First-principles data

Compound & Case & Theory & Remark & BE(Rh 3d5/2) relative to the Fermi edge with single-line experimental calibration [eV] & ΔBE(Rh 3d5/2) vs. the substrate peak [eV] \\
\hline
bare Rh(111) & surface Rh atom (bonded to 9 Rh, and to Ge and Cl of the adsorbate; 0.1 Å above the adsorbate-free surface's top heavy atom; one of 2 alike) beside reacted GeCl4 (split into Ge (on Rh) and 4 × Cl (on Rh)), coverage 1.01 per nm² & PBEsol ΔSCF on r2SCAN+rVV10 geometries & its lab check passed, but had no case like this; other products may be lower & 306.93 & -0.28 \\